Computed values

harmonic transition-state theory on optB88-vdW//rev-vdW-DF2 predicts that the reaction SiOC(CH3)(CHC(CH3)(O))* → acac* + Si* on Mo(110) (acac: acetylacetonate) (remark: the same calculation in rev-vdW-DF2 missed its lab check on barriers; the saddle has no imaginary mode on a rigid slab) has a log10 of the rate constant of the forward reaction in s⁻¹ at 200 °C of 13.0, a log10 of the rate constant of the forward reaction in s⁻¹ at 300 °C of 13.1, a log10 of the rate constant of the forward reaction in s⁻¹ at 400 °C of 13.1 and a log₁₀(k_−1/s⁻¹), reverse step, per site with θ = 1 for each reacting adsorbate, T = 300 °C of 4.1.
harmonic transition-state theory on optB88-vdW//rev-vdW-DF2 predicts that cyclo[C(CH(CH3)2)CHCC(CH3)(O)CHCH]* → cyclo[C(CH(CH2)(CH3))CHCC(CH3)(O)CHCH]* + H* on Ru(10-15) (remark: the same calculation in rev-vdW-DF2 missed its lab check on barriers) has a log10 of the rate constant of the forward reaction in s⁻¹ at 200 °C of 9.6, a log10 of the rate constant of the forward reaction in s⁻¹ at 300 °C of 10.2, a log10 of the rate constant of the forward reaction in s⁻¹ at 400 °C of 10.6 and a log₁₀(k_−1/s⁻¹), reverse step, per site with θ = 1 for each reacting adsorbate, T = 300 °C of 6.1.